Simulation summary

According to PBEsol, tetragonal SrSnO3 in I4/mcm (-1.5% biaxial strain in the (001) plane) (remark: doubtful) has a m_h* (harmonic average over directions) of 2.214 m_0. At the PBEsol+D3 level, K5AgO2Se in P4/mmm, tetragonal (+2% strain along [001], no Poisson relaxation) (remark: doubtful) shows a m_h* (harmonic average over directions) of 2.295 m_0. According to rev-vdW-DF2, TeAsI in P21/m, monoclinic (+1.2% (100) biaxial strain) has a m_h* (harmonic average over directions) of 0.488 m_0, a strain-induced change in total energy of 1.433 meV atom⁻¹ and an average in-plane stress (tensile positive) of 0.589 GPa. According to r2SCAN, Ba3Sc2Cu2O5S2 in I4/mmm, tetragonal (-1% (110) biaxial strain) has a m_h* (harmonic average over directions) of 1.242 m_0, a strain-induced change in total energy of 2.119 meV atom⁻¹ and an average in-plane stress (tensile positive) of -1.831 GPa. At the MS2 level, Ca2NbBiO6 in R3, rhombohedral shows a m_h* (harmonic average over directions) of 1.226 m_0. At the PBEsol level, Ba3ZrTi2O9 in Pmm2 (+3% biaxial strain in the (010) plane) (remark: doubtful) shows a m_h* (harmonic average over directions) of 1.385 m_0. At the r2SCAN level, LaBiAl2O6 in P-3m1, trigonal shows a m_h* (harmonic average over directions) of 1.964 m_0 and a 50th-percentile optical transition energy of 8.368 eV. According to r2SCAN, CdBiAsO5 in P-1, triclinic (+1.5% (001) biaxial strain) (remark: doubtful) has a m_h* (harmonic average over directions) of 2.517 m_0. At the PBEsol level, BaSr2Lu2O6 in I4/mmm (on the lattice of BaSr2Sc2O6) shows a m_h* (harmonic average over directions) of 2.031 m_0. At the LDA level, K2Se5 in C2/m shows a m_h* (harmonic average over directions) of 0.474 m_0. According to AM05, GeTiO3 in P4mm, tetragonal (under 4 GPa pressure) has a m_h* (harmonic average over directions) of 0.571 m_0. According to AM05, C4Cl2F6Te in C2/c (remark: doubtful) has a m_h* (harmonic average over directions) of 4.015 m_0. At the PBEsol level, BeZnSnGeP4 in Aem2 (remark: doubtful: it relaxed to a cell whose proportions differ from the given one's by over 8%) shows a m_h* (harmonic average over directions) of 0.213 m_0 and a total-energy difference E − E(ordered I-4) of 28.12 meV atom⁻¹. According to r2SCAN+D3(BJ), thiourea (CH4N2S) phase VI in Pnma (at 1 GPa) has a m_h* (harmonic average over directions) of 1.883 m_0. According to TASK, Al6P2AsSb3 in P3m1, trigonal has a m_h* (harmonic average over directions) of 0.323 m_0. According to PBEsol+D3, ilmenite-type ZnSnO3 in R-3, rhombohedral (-1% uniaxial strain parallel to [0001]) has a m_h* (harmonic average over directions) of 2.282 m_0, a strain-induced change in total energy of 0.597 meV atom⁻¹ and a uniaxial stress σ (positive in tension) of -1.684 GPa. According to vdW-DF2, BaGa2Se4 in Cccm (+1.5% biaxial strain in the (010) plane) has a m_h* (harmonic average over directions) of 0.615 m_0, a strain-induced change in total energy of 2.385 meV atom⁻¹ and an average in-plane stress (tensile positive) of 0.797 GPa. According to r2SCAN, Sr2CPNIBr in Pm, monoclinic (remark: doubtful) has a m_h* (harmonic average over directions) of 1.581 m_0. According to r2SCAN, K2SI3Br3 in Fmm2, orthorhombic (+1.6% (001) biaxial strain) (remark: doubtful) has a m_h* (harmonic average over directions) of 0.826 m_0. According to SCAN+rVV10, MgPb2Zn3Te6 in Pmm2, orthorhombic has a m_h* (harmonic average over directions) of 0.535 m_0. At the PBEsol level, Li5NI2 in Immm, orthorhombic (remark: doubtful) shows a m_h* (harmonic average over directions) of 2.919 m_0. According to PBEsol, Ga3Al2N4P in Cm, monoclinic has a m_h* (harmonic average over directions) of 0.380 m_0. At the r2SCAN level, LiFeBr2I2 in C2 (+1.5% biaxial strain in the (001) plane) (remark: doubtful) shows a m_h* (harmonic average over directions) of 2.006 m_0. At the MS-B86bl level, ZnSc2SnO6 in R3 shows a m_h* (harmonic average over directions) of 1.972 m_0. At the PBEsol level, HfZrSn2O8 in P422, tetragonal (remark: doubtful) shows a m_h* (harmonic average over directions) of 1.702 m_0. According to LDA, B3 MgTe has a m_h* (harmonic average over directions) of 0.396 m_0, a G_H of 11.38 GPa, an E_Hill of 31.10 GPa, an elastic constant C11 of 48.17 GPa and an elastic constant C12 of 34.26 GPa. According to BLYP, Al2STe2 in Imm2, orthorhombic (remark: doubtful) has a m_h* (harmonic average over directions) of 0.831 m_0. According to HSE06+D3, C4Cl6 in C2/m (at 3 GPa) (remark: doubtful) has a m_h* (harmonic average over directions) of 1.506 m_0. At the MGGAC level, C4H20Al4Cl2P2O6 in P-1, triclinic (remark: doubtful) shows a m_h* (harmonic average over directions) of 2.757 m_0. At the HSE06 level, ZrGe2Si3N8 in Cc (remark: doubtful) shows a m_h* (harmonic average over directions) of 1.798 m_0. At the r2SCAN level, BaHSI in P63mc (remark: doubtful) shows a m_h* (harmonic average over directions) of 2.724 m_0. At the r2SCAN level, Ag2HfSO6 in Fm-3m, cubic (under 2.5 GPa pressure) (remark: doubtful) shows a m_h* (harmonic average over directions) of 3.508 m_0.